Simulation summary

Sc₂CoAl₄Ge₂ (I4/mmm), (100) biaxial strain, ε = -3.6% by r²SCAN+SOC -> near-Fermi-level density of states (DOS, window half-width ≈ 0.2 eV) 0.250 states/eV per atom
ScMnF₅ (C2/c) by DFT-r2SCAN -> min. optical phonon freq. at Γ (imag. as negative) 11.71 1/cm
Fe₃Pt (P2/m) by PET-OMat-S (machine-learned potential) (remark: without LO-TO splitting) -> highest optical phonon frequency at Γ 268 1/cm
Ni₂Cu₄In₇Sn (Pm) by MACE-MPA-0 (machine-learned potential) -> G_Hill 20.24 GPa, VRH Young's modulus 54.90 GPa, VRH Poisson's ratio 0.356, polycrystalline longitudinal sound velocity 3.438 km s⁻¹, polycrystalline transverse sound velocity 1.626 km s⁻¹, elastic Debye temperature θD 200.5 K
Ba₂IrZnS₆ (Fm-3m) by DFT-PBEsol -> VRH Poisson's ratio 0.419, polycrystalline longitudinal sound velocity 4.061 km s⁻¹, polycrystalline transverse sound velocity 1.519 km s⁻¹, elastic Debye temperature θD 184.6 K
CoPdSi (P6₃/mmc) by revTPSS -> near-Fermi-level density of states (DOS, window half-width ≈ 0.2 eV) 0.609 states/eV per atom
BaSrH2Br4 (Pm) by rMS-RPBEl -> theoretical band gap Eg 5.45 eV
InAlO₃ (R3c), (10-10) biaxial strain, ε = -1% by DFT-r2SCAN -> energy relative to the unstrained structure 2.200 meV per atom, mean in-plane stress σ∥ (positive = tensile) -3.496 GPa
LuScTa₂O₈ (P2) by DFT (LDA) -> theoretical direct band gap 4.024 eV
C₂N₄O₄Se₃ (C2/c) by r²SCAN+D3(BJ) -> CBM effective mass 2.10 m_0
Pb₆Mg₂TeSSe₆ (I4mm) by DFT-r2SCAN -> E_form -0.77 eV/atom
IrCo₃Ni (Imm2) by SOGGA -> magnetic moment 0.00 μB/atom